Calculated properties

When Sn1 Te5 Zr4 in #12 is calculated with r2SCAN+rVV10, the minimum zirconium–tin bond distance d_min is 2.85 Å and the minimum zirconium–tellurium bond distance d_min is 2.86 Å.

We ran r2SCAN on Ca1 Ir4 Y1 in #216 and found that its smallest iridium–iridium separation d_min is 2.66 Å, its minimum calcium–iridium bond distance d_min is 3.12 Å and its minimum yttrium–iridium bond distance d_min is 3.12 Å.

When LaCu10Ag in Pmmm is calculated with r2SCAN, the smallest copper–copper separation d_min is 2.42 Å, the minimum copper–silver bond distance d_min is 2.65 Å and the minimum lanthanum–copper bond distance d_min is 2.97 Å.

When MgPd5 in C2/m is calculated with r2SCAN, the minimum magnesium–palladium bond distance d_min is 2.76 Å and the smallest palladium–palladium separation d_min is 2.76 Å.

When Cd2 Si1 Te4 in #121 is calculated with r2SCAN+rVV10, the minimum silicon–tellurium bond distance d_min is 2.52 Å and the minimum cadmium–tellurium bond distance d_min is 2.83 Å.

When Hf3NiAu2Zn3 in P-62m is calculated with r2SCAN, the minimum nickel–zinc bond distance d_min is 2.49 Å, the minimum gold–zinc bond distance d_min is 2.70 Å and the minimum hafnium–nickel bond distance d_min is 2.71 Å.

When Co1 Cu1 Nb1 Rh1 in #216 is calculated with r2SCAN, the minimum cobalt–copper bond distance d_min is 2.60 Å, the minimum niobium–cobalt bond distance d_min is 2.60 Å and the minimum niobium–rhodium bond distance d_min is 2.60 Å.

When Cl6 Cu1 Ni1 Tl2 in #139 is calculated with r2SCAN+U, the minimum copper–chlorine bond distance d_min is 2.30 Å, the minimum nickel–chlorine bond distance d_min is 2.31 Å and the minimum thallium–chlorine bond distance d_min is 3.38 Å.